Hf3CN2 (P-1), neutral N-on-C antisite, 24-atom cell, from the pure elements
functional: r²SCAN
energy of formation: -1.36 eV